DFT results

The point defect S_Se in Ti₃Se (P1) (1/8 substitution) was studied in r2SCAN meta-GGA, where its ΔE_sub equals -0.76 eV.
The point defect Ti_Ag in tetragonal AgInS₂ (1/8 substitution) was studied in HSE06 hybrid DFT (remark: doubtful: it includes the strain energy of another functional's geometry), where its ΔE_sub equals -0.52 eV.
Within r2SCAN meta-GGA, S substituting for O (site 3 of 3) in Lu2Si2O7 (C2/m) (1 in 28) (remark: doubtful: the cell isn't fully relaxed) is found to have a ΔE_sub of 4.16 eV.
The point defect Ba_Sr in SrBi₂O₄ (C2/m) (1/4 substitution) was studied in r2SCAN+D3(BJ)-ATM, where its ΔE_sub equals 0.26 eV.
The point defect Bi_Te (next to 4 Hg) in CdHg₄Se₂Te₃ (F222) (1/9 substitution) was studied in TM (remark: doubtful: it includes the strain energy of another functional's geometry), where its ΔE_sub equals 1.33 eV.
Within r2SCAN meta-GGA, the point defect Zr_Ca (6-fold site) in Ca₃Zn (Cmcm) (1/18 substitution) (remark: doubtful) is found to have a ΔE_sub of 1.20 eV.
The point defect S_Se in RbAg₃Se₂ (P-3m1) (1/12 substitution) was studied in HSE06 hybrid DFT (remark: doubtful: it includes the strain energy of another functional's geometry), where its ΔE_sub equals 0.12 eV.
Within MACE-MPA-0 (machine-learned potential), the point defect Pb_Cu in stannite Cu₂HgSnSe₄ (1/8 substitution) is found to have a ΔE_sub of 0.46 eV.